Calculated properties

At the r²SCAN level, ordered Ta0.5Nb0.5As (Pc, no. 7) shows a shear modulus (Hill average) of 100.5 GPa, a Young's modulus (Hill average) of 254.1 GPa, a Poisson's ratio (Hill average) of 0.264, a longitudinal speed of sound in a polycrystal of 5.577 km/s, a transverse speed of sound in a polycrystal of 3.159 km/s and an elastic Debye temperature of 403.1 K.
According to PET-OMat-S (machine-learned potential), In2NSb (Pmc21, no. 26) has a shear modulus (Hill average) of 21.30 GPa, a Young's modulus (Hill average) of 57.10 GPa, a Poisson's ratio (Hill average) of 0.341, a longitudinal speed of sound in a polycrystal of 3.775 km/s, a transverse speed of sound in a polycrystal of 1.856 km/s and an elastic Debye temperature of 213.5 K.
According to PET-OMat-S (machine-learned potential), Ti3Co3Ni2Al2 (C2/m) has a shear modulus (Hill average) of 54.05 GPa, a Young's modulus (Hill average) of 145.9 GPa, a highest zone-centre vibration of the computed cell of 320.9 cm⁻¹, a Poisson's ratio (Hill average) of 0.349, a longitudinal speed of sound in a polycrystal of 6.037 km/s and a transverse speed of sound in a polycrystal of 2.906 km/s.
At the MACE-MPA-0 (machine-learned potential) level, RbSbS2 (P-1, no. 2) shows a shear modulus (Hill average) of 5.56 GPa, a Young's modulus (Hill average) of 14.66 GPa, a Poisson's ratio (Hill average) of 0.319, a longitudinal speed of sound in a polycrystal of 2.444 km/s, a transverse speed of sound in a polycrystal of 1.260 km/s and an elastic Debye temperature of 132.0 K.
According to PET-OMat-S (machine-learned potential), Pd5Zn2Al (I4/mmm, no. 139) has a shear modulus (Hill average) of 49.39 GPa, a Young's modulus (Hill average) of 133.5 GPa, an elastic constant C11 of 204.2 GPa, an elastic constant C12 of 108.7 GPa, an elastic constant C13 of 136.5 GPa and an elastic constant C33 of 173.8 GPa.
At the MACE-MPA-0 (machine-learned potential) level, MgSc6Cu5 (Cmmm, no. 65) shows a shear modulus (Hill average) of 35.29 GPa, a Young's modulus (Hill average) of 90.78 GPa, a Poisson's ratio (Hill average) of 0.286, a longitudinal speed of sound in a polycrystal of 5.014 km/s, a transverse speed of sound in a polycrystal of 2.745 km/s and an elastic Debye temperature of 347.2 K.
At the SevenNet-0 (machine-learned potential) level, ScIn3Si4O14 (R-3m) shows a shear modulus (Hill average) of 95.27 GPa, a Young's modulus (Hill average) of 251.6 GPa, a highest zone-centre vibration of the computed cell of 829.3 cm⁻¹, a Poisson's ratio (Hill average) of 0.320, a longitudinal speed of sound in a polycrystal of 8.027 km/s and a transverse speed of sound in a polycrystal of 4.127 km/s.
According to PET-MAD-S 1.6 (machine-learned potential), NaLi2TeF (P4/mmm, no. 123) has a shear modulus (Hill average) of 30.53 GPa, a Young's modulus (Hill average) of 72.87 GPa, an energy of mixing from Na3TeF and Li3TeF in the Pm-3m structure of 39.30 meV/atom, a Poisson's ratio (Hill average) of 0.194, a longitudinal speed of sound in a polycrystal of 4.703 km/s and a transverse speed of sound in a polycrystal of 2.899 km/s.
At the BEEF-vdW level, Ba2AuO2I (R-3m, no. 166) shows a shear modulus (Hill average) of 13.23 GPa, a Young's modulus (Hill average) of 35.26 GPa, an elastic constant C11 of 57.68 GPa, an elastic constant C12 of 29.23 GPa and an elastic constant C13 of 21.14 GPa.
At the PET-OMAD-S (machine-learned potential) level, Pb3Hg3SeTe2S3 (Cm, no. 8) shows a shear modulus (Hill average) of 6.08 GPa, a Young's modulus (Hill average) of 16.86 GPa, a highest zone-centre vibration of the computed cell of 258.1 cm⁻¹, an energy of mixing from Pb3Hg3SeTe5 and Pb3Hg3SeS5 in the Cm structure of 34.06 meV/atom, a Poisson's ratio (Hill average) of 0.387 and a longitudinal speed of sound in a polycrystal of 2.067 km/s.
At the PET-OMAD-S (machine-learned potential) level, ordered Sr2Al0.5Ga0.5Te4 (Pm, no. 6) shows a shear modulus (Hill average) of 14.59 GPa, a Young's modulus (Hill average) of 37.37 GPa, a highest zone-centre vibration of the computed cell of 340.9 cm⁻¹, an energy of mixing from Sr2GaTe4 and Sr2AlTe4 in the P21/m structure of 0.025 meV/atom, a Poisson's ratio (Hill average) of 0.280 and a longitudinal speed of sound in a polycrystal of 2.980 km/s.
At the MACE-MPA-0 (machine-learned potential) level, La4NP2Sb (Cmcm, no. 63) shows a shear modulus (Hill average) of 32.59 GPa, a Young's modulus (Hill average) of 82.66 GPa, a highest zone-centre vibration of the computed cell of 394.7 cm⁻¹, a Poisson's ratio (Hill average) of 0.268, a longitudinal speed of sound in a polycrystal of 4.318 km/s and a transverse speed of sound in a polycrystal of 2.431 km/s.
According to MACE-MPA-0 (machine-learned potential), Ta3Ru4Al (R-3m, no. 166) has a shear modulus (Hill average) of 63.20 GPa, a Young's modulus (Hill average) of 175.0 GPa, an elastic constant C11 of 365.8 GPa, an elastic constant C12 of 206.6 GPa, an elastic constant C13 of 189.4 GPa and an elastic constant C33 of 375.0 GPa.
According to vdW-DF3-opt1, TeS (C2) (remark: doubtful: it relaxed to a cell whose proportions differ from the given one's by over 8%) has a shear modulus (Hill average) of 16.25 GPa, a Young's modulus (Hill average) of 40.87 GPa and a Poisson's ratio (Hill average) of 0.258.
At the PET-MAD-S 1.6 (machine-learned potential) level, Ta4Nb5W (Amm2, no. 38) shows a shear modulus (Hill average) of 29.37 GPa, a Young's modulus (Hill average) of 81.76 GPa, a highest zone-centre vibration of the computed cell of 177.8 cm⁻¹, an energy of mixing from Ta2W3 and Ta2Nb3 in the I4/mmm structure of 1.775 meV/atom, a Poisson's ratio (Hill average) of 0.392 and a longitudinal speed of sound in a polycrystal of 3.607 km/s.
According to PET-OMat-S (machine-learned potential), Mg5Hf3 (P4/mmm, no. 123) has a shear modulus (Hill average) of 28.10 GPa, a Young's modulus (Hill average) of 71.58 GPa, an elastic constant C11 of 118.6 GPa, an elastic constant C12 of 20.77 GPa, an elastic constant C13 of 36.15 GPa and an elastic constant C33 of 63.83 GPa.
According to PET-OMat-S (machine-learned potential), Ag2SnSe3 (Imm2, no. 44) has a shear modulus (Hill average) of 12.45 GPa, a Young's modulus (Hill average) of 34.06 GPa, a Poisson's ratio (Hill average) of 0.368, a longitudinal speed of sound in a polycrystal of 3.290 km/s, a transverse speed of sound in a polycrystal of 1.503 km/s and an elastic Debye temperature of 164.7 K.
According to EAM (force field), CoPdPt3Ni4 (Fmm2) has a shear modulus (Hill average) of 56.37 GPa, a Young's modulus (Hill average) of 154.9 GPa, a highest zone-centre vibration of the computed cell of 246.3 cm⁻¹, an energy of mixing from CoPt4Ni4 and CoPd4Ni4 in the I4/mmm structure of 12.34 meV/atom, a Poisson's ratio (Hill average) of 0.374 and a longitudinal speed of sound in a polycrystal of 4.390 km/s.
At the PBEsol level, Sc4RuZn (P4/mmm, no. 123) shows a shear modulus (Hill average) of 44.70 GPa, a Young's modulus (Hill average) of 112.8 GPa, an elastic constant C11 of 158.6 GPa, an elastic constant C12 of 46.02 GPa, an elastic constant C13 of 54.20 GPa and an elastic constant C33 of 97.54 GPa.
At the SevenNet-l3i5 (machine-learned potential) level, SrCaMgPSb (Cmc21) shows a shear modulus (Hill average) of 21.33 GPa, a Young's modulus (Hill average) of 54.74 GPa, a Poisson's ratio (Hill average) of 0.283, a longitudinal speed of sound in a polycrystal of 4.471 km/s, a transverse speed of sound in a polycrystal of 2.461 km/s and an elastic Debye temperature of 266.6 K.
According to PET-OMAD-S (machine-learned potential), Nb3W3Al2 (R32) has a shear modulus (Hill average) of 86.09 GPa, a Young's modulus (Hill average) of 224.6 GPa, an elastic constant C11 of 301.6 GPa, an elastic constant C12 of 130.7 GPa, an elastic constant C13 of 143.6 GPa and an elastic constant C33 of 284.4 GPa.
According to SevenNet-0 (machine-learned potential), ordered Mo0.5W0.5Co2Ni (Cmmm, no. 65) has a shear modulus (Hill average) of 66.62 GPa, a Young's modulus (Hill average) of 182.9 GPa, a highest zone-centre vibration of the computed cell of 258.0 cm⁻¹, an energy of mixing from WCo2Ni and MoCo2Ni in the I4/mmm structure of -1.372 meV/atom, a Poisson's ratio (Hill average) of 0.373 and a longitudinal speed of sound in a polycrystal of 5.446 km/s.
At the PET-OMat-S (machine-learned potential) level, CsK2Br3 (I4/mmm, no. 139) shows a shear modulus (Hill average) of 6.09 GPa, a Young's modulus (Hill average) of 15.58 GPa, an elastic constant C11 of 19.52 GPa, an elastic constant C12 of 11.36 GPa, an elastic constant C13 of 4.54 GPa and an elastic constant C33 of 26.22 GPa.
At the PET-OMAD-S (machine-learned potential) level, CdAl4SbAs2PSe (Pm, no. 6) shows a shear modulus (Hill average) of 30.42 GPa, a Young's modulus (Hill average) of 78.43 GPa, a highest zone-centre vibration of the computed cell of 410.0 cm⁻¹, an energy of mixing from CdAl4SbAs3Se and CdAl4SbP3Se in the Pm structure of -0.552 meV/atom, a Poisson's ratio (Hill average) of 0.289 and a longitudinal speed of sound in a polycrystal of 4.997 km/s.